We ran r2SCAN meta-GGA on Ti9Si2C8 (P6_3/mmc, No. 194) and found that its net moment is 0.0 μB/atom.